{"formula": "HfPd₂Sn", "case": "(110)-cut slab, around 9 angstroms thick, outermost hafnium swapped out for zirconium", "xc": "HSE06", "N(E) within ~0.2 eV of EF [states/eV per atom]": 0.441}
{"formula": "orthorhombic Ba₃Ge₄", "sg": "Immm, #71", "case": "(010)-oriented surface, 5.0 Å thick layer", "xc": "HSE06", "N(E) within ~0.2 eV of EF [states/eV per atom]": 0.634}
{"formula": "cubic VCr₂Mn", "sg": "F4̄3m, #216", "case": "(110)-oriented surface, 10.0 Å thick layer", "xc": "PBEsol", "remark": "doubtful", "N(E) within ~0.2 eV of EF [states/eV per atom]": 0.882, "spin polarisation in the vicinity of the Fermi level [%]": -3.84, "largest single-site spin moment (m_max) [μ_B]": 1.276}
{"formula": "orthorhombic MgPd₂", "sg": "Pnma, #62", "case": "(010)-oriented surface, 8.2 Å thick layer", "xc": "HISS", "N(E) within ~0.2 eV of EF [states/eV per atom]": 0.157}
{"formula": "tetragonal BaRh₂B₂", "sg": "I4/mmm, #139", "case": "(101)-oriented surface, 7.3 Å thick layer", "xc": "HSE06", "remark": "doubtful", "N(E) within ~0.2 eV of EF [states/eV per atom]": 0.274}
{"formula": "Ir5Rh4", "sg": "I4/mmm", "xc": "PBEsol", "N(E) within ~0.2 eV of EF [states/eV per atom]": 0.985}
{"formula": "Au₃Sn₂Sb", "case": "(110)-cut slab, ca. 13 Å thick, in the ordered crystal's own setting, outermost Sn sites occupied by Ge", "xc": "HISS", "remark": "doubtful", "N(E) within ~0.2 eV of EF [states/eV per atom]": 0.337}
{"formula": "orthorhombic Ag₂CdSiSe₂Te₂", "sg": "Fmm2, #42", "xc": "LDA", "N(E) within ~0.2 eV of EF [states/eV per atom]": 0.057}